Crystal & Space group & Theory & Remark & Energy relative to the composition-weighted average of AuAsS and AuAsSe in their Pca21 forms [meV/atom] \\
\hline
ordered AuAsSe0.25S0.75 & P1, no. 1 & SevenNet-l3i5 (machine-learned potential) & doubtful: it includes the strain energy of another functional's geometry & 0.787 \\